Calculated properties

- monoclinic PuCoBr6 (C2/m, #12): r²SCAN+U+rVV10 shifted to the HSE06 gap refractive index at long wavelengths 2.04, electronic permittivity 4.15, refractive index at 589 nm 2.27, birefringence at long wavelengths 0.183, birefringence at 589 nm 0.462, onset of direct absorption at 1 per μm 2.11 eV
- monoclinic Sr2TiO9As2 (Cc, #9): r²SCAN shifted to the HSE06 gap refractive index at long wavelengths 1.86, electronic permittivity 3.46, refractive index at 589 nm 1.89, birefringence at long wavelengths 0.077, birefringence at 589 nm 0.088, Abbe number 36